When monoclinic BiAu<sub>8</sub>O<sub>32</sub>As<sub>7</sub> [C2, no. 5] is calculated with r²SCAN, the calculated energy band gap is 1.8 eV.
We ran r²SCAN on hexagonal Ga<sub>2</sub>La [P6/mmm, no. 191] and found that its specific surface energy of the easiest face in its most favourable termination is 0.99 J/m² and its work function Φ for the most stable facet and termination is 3.63 eV.
When Eu3InO [Pm-3m] is calculated with r²SCAN, the density ρ is 7.61 g cm⁻³, the energy relative to the most stable decomposition products is -35 meV/atom, the E<sub>coh</sub> is 3.88 eV atom⁻¹ and the electronic density of states at the Fermi level N(E<sub>F</sub>) is 1.55 per eV per atom.
We ran r²SCAN on triclinic CrCa<sub>16</sub>Si<sub>7</sub>O<sub>32</sub>(111) surface [P1, no. 1] and found that its γ<sub>surf</sub> is 0.9 J/m².